PtAg3 (P6_3/mmc) by PET-OMAD-S (machine-learned potential) → E_f 0.04 eV atom⁻¹
VPdS2 (R-3m) by PBEsol → intrinsic resistivity at 300 K 17.8 uOhm cm
Mg3Hf2ZrIr3In3 (Imm2) by PBEsol (remark: doubtful) → electron band mass 1.06 m_0
KAg2CuO2 (I4/mmm) by PBEsol → atomic volume 16.2 Å^3/atom